Simulation summary

Fe5PtZnNi3 (P4mm) by PBEsol → mean density of states in a window of roughly ±0.2 eV centred on EF 0.663 states/eV per atom, spin polarisation near the Fermi level -39.67 %, highest spin moment of any atom 2.655 μ_B, magnetocrystalline anisotropy K per atom (K > 0 for an easy axis) 0.303 meV atom⁻¹, MAE density (easy axis if positive) 4.189 MJ/m³, element-resolved orbital moment for the most magnetic element 0.060 μ_B
tungsten mononitride (WN) (P63mc) by PBEsol → mean density of states in a window of roughly ±0.2 eV centred on EF 0.688 states/eV per atom, ⟨vF⟩ 3.980 10⁵ m/s, Voigt–Reuss–Hill shear modulus 76.11 GPa, Young's modulus (Voigt–Reuss–Hill average) 211.6 GPa, relative energy vs. the Pnma polymorph 186.6 meV atom⁻¹, Voigt-Reuss-Hill Poisson ratio ν_VRH 0.390; vs expt.: WN (phase not stated): Young's modulus = 390 GPa (single crystal)
V6C3B (R3), on the lattice of V6C3N by PBEsol → mean density of states in a window of roughly ±0.2 eV centred on EF 0.512 states/eV per atom
Nb3Mo3PbGe (R3), +3% uniaxial strain along [0001], other dimensions held by OFR2 → mean density of states in a window of roughly ±0.2 eV centred on EF 0.461 states/eV per atom